{"compound": "low quartz SiO₂(10-10) with 7.6 vicinal hydroxyls per nm²", "system": "C atom (bonded to 3 H and Al; C-Al 1.96 Å) of intact adsorbed AlMe2Cl, adsorbed at a surface density of 0.76 × 10¹⁴ per cm²", "method": "r2SCAN ΔSCF on r2SCAN+rVV10 geometries", "remark": "not checked against measurements", "C 1s core-level shift with respect to C bound to 3 H and Al in gaseous dimethylaluminum chloride [eV]": -0.96, "ΔEIS(C 1s) vs. C bonded to 3 H and Al in gaseous AlMe2Cl [eV]": -0.18, "screening (final-state) component of the C 1s XPS shift relative to C bonded to 3 H and Al in free Me2AlCl molecules [eV]": -0.78}
{"compound": "aminated m-HfO₂(001) surface with bridging NH₂ and bridging OH coverages of 3.8 and 3.8 nm⁻², respectively", "system": "C atom (bonded to 2 O, and to O of the surface) of intact adsorbed CO2, adsorbed at a surface density of 0.95 × 10¹⁴ per cm²", "method": "PBEsol ΔSCF on r2SCAN+rVV10 geometries", "remark": "not checked against measurements; the surface is metastable, as it has a lower form; at best metastable, as a reacted form is lower; less sure, as electrons probably drifted into a level that the hole pulls down", "XPS chemical shift of C 1s vs. C bonded to 2 O in CO₂(g) [eV]": -3.99}